First-principles data

When a pair made of the O vacancy and Nb substituting for Hf in m-HfO2 (oxygen site having 4 hafnium neighbours, mean distance 2.20 Å, excess of spin-up over spin-down worth 1 μB at charge -2 and 2 μB at charge -3, charge -3 relaxed to a metastable form) is calculated with hybrid DFT (HSE06) (remark: one charge would lose its carrier to a band), the total mass-weighted distortion ΔQ (-2/-3) is 2.52 amu^½ Å and the largest atomic displacement between the -2 and -3 charge states is 0.18 Å.
We ran DFT (r2SCAN) on a pair made of interstitial Li and a monovacancy in Si (total spin moment of 2 μB in the -1 charge state and 1 μB in the -2 charge state) (remark: the spin is unsure; one charge would lose its carrier to a band) and found that its total mass-weighted distortion ΔQ (-1/-2) is 1.53 amu^½ Å and its largest atomic displacement between the -1 and -2 charge states is 0.18 Å.
When Si on N's site next to a vacancy of N in beta-Si3N4 (P63/m) (on the N site with 3 Si neighbours at a mean 1.73 Å and the N site with 3 Si neighbours at a mean 1.74 Å, net spin 1 μB at charge +1 and 0 μB at charge 0, in a metastable form at charge +1) is calculated with HISS, the total mass-weighted distortion ΔQ (+1/0) is 1.79 amu^½ Å and the largest atomic displacement between the +1 and 0 charge states is 0.17 Å.
We ran HISS on C substituting for O in α-quartz SiO2 (P3221, trigonal) (total spin moment of 2 μB in the 0 charge state and 1 μB in the -1 charge state) and found that its total mass-weighted distortion ΔQ (0/-1) is 2.13 amu^½ Å and its largest atomic displacement between the 0 and -1 charge states is 0.30 Å.
We ran DD-r²SCAN on a pair made of the C vacancy and Ti substituting for Si in 4H-SiC (P63mc, hexagonal) (hk pair with h on the C sublattice and k on the Si sublattice, net magnetic moment 1 μB when the charge is -1 and 0 μB when it is -2) and found that its total mass-weighted distortion ΔQ (-1/-2) is 1.10 amu^½ Å and its largest atomic displacement between the -1 and -2 charge states is 0.10 Å.
We ran hybrid DFT (HSE06) on antisite N on the Al sublattice in AlN (M_tot = 1 μ_B at q = -3, M_tot = 0 μ_B at q = -4, metastable state at q = -3) (remark: an unsure charge correction) and found that its total mass-weighted distortion ΔQ (-3/-4) is 4.91 amu^½ Å and its largest atomic displacement between the -3 and -4 charge states is 0.83 Å.
When Os substituting for Al in corundum (Al2O3) (total spin moment of 2 μB in the +1 charge state and 1 μB in the 0 charge state) is calculated with hybrid DFT (HSE06), the total mass-weighted distortion ΔQ (+1/0) is 0.96 amu^½ Å and the largest atomic displacement between the +1 and 0 charge states is 0.09 Å.
When interstitial W in zinc-blende SiGe (ordered alloy, total magnetic moment 1 μB for q = +1 and 0 μB for q = 0) is calculated with DFT (r2SCAN), the total mass-weighted distortion ΔQ (+1/0) is 1.43 amu^½ Å and the largest atomic displacement between the +1 and 0 charge states is 0.08 Å.
We ran hybrid DFT (HSE06) on an O vacancy near the interface of amorphous HfO2 on amorphous InGaZnO4 (2.0 Å into the amorphous InGaZnO4 from interface 2, at a site bonded to 2 Ga + 1 In + 1 Zn) (remark: one site in one model; one charge is only metastable; the glass itself may hold the carrier; a nearby site is lower; a lower state of another sort isn't counted; not converged with the cell's size; a lower structure may be missing; this method missed its lab check; includes rebonding) and found that its mass-weighted distortion ΔQ (+2/0) is 22.4 amu^½ Å.
We ran hybrid DFT (HSE06) on the Si vacancy in sinoite (Si2N2O) (M_tot = 0 μ_B at q = -2, M_tot = 1 μ_B at q = -3, metastable state at q = -2) and found that its total mass-weighted distortion ΔQ (-2/-3) is 6.68 amu^½ Å and its largest atomic displacement between the -2 and -3 charge states is 0.78 Å.
We ran DD-r²SCAN on Mn on La's site in hexagonal La2O3 (P-3m1) (net spin 2 μB at charge +2 and 3 μB at charge +1) (remark: one charge is never the lowest (negative U)) and found that its total mass-weighted distortion ΔQ (+2/+1) is 3.03 amu^½ Å and its largest atomic displacement between the +2 and +1 charge states is 0.26 Å.
We ran DD-r²SCAN on a vacancy of O next to a vacancy of O in β-Ga2O3 (C2/m) (on the O site with 3 Ga neighbours at a mean 1.91 Å and the O site with 4 Ga neighbours at a mean 2.01 Å, net spin 1 μB at charge +3 and 0 μB at charge +2, in a metastable form at charge +2) (remark: one charge is never the lowest (negative U); the pair isn't bound at some charges) and found that its total mass-weighted distortion ΔQ (+3/+2) is 5.11 amu^½ Å and its largest atomic displacement between the +3 and +2 charge states is 0.52 Å.